Computed values

Task: estimate the LAK on r2SCAN geometries result for a Zn atom (bonded to 4 O at 1.95 to 2.00 Å) in amorphous InGaZnO4 (cooled at 3 K/ps) (defect-free, quenched sample 4) (remark: such values missed their lab check; a learned potential made the glass).
Answer: quadrupole coupling C_Q of ⁶⁷Zn 10.5 MHz